DFT results

When Fe2Pt3Ni3 (Cmmm) is calculated with revPBE, the calculated E_g is 0.00 eV.
When Ni2B (dinickel boride) (No. 140) ((110) biaxial strain, ε = +1%) is calculated with LDA, the calculated E_g is 0.00 eV. Experimentally, unstrained Ni2B (I4/mcm) has a band gap of 0 eV (metallic, no gap).